Computed values

PW91 predicts that Al$_{4}$AsPS$_{3}$ (P$\bar{6}$m2, hexagonal) (remark: doubtful: it includes the strain energy of another functional's geometry) has an E$_{mix}$ (ref. Al$_{4}$P$_{2}$S$_{3}$ and Al$_{4}$As$_{2}$S$_{3}$, both P$\bar{6}$m2) of 13.89 meV atom⁻¹.